[DFT-r2SCAN] hydrogen substituting for oxygen (H_O) in a-InGaZnO4 at a low density of 4.75 g/cm³, total charge +1, r(Ga–H) = 1.57 Å, r(H···O) = 2.73 Å to the nearest O (remark: a learned potential made the glass; this method's wavenumbers just missed their lab check): frequency of the highest harmonic H mode = 1883 cm⁻¹, H Bader charge = -0.40 e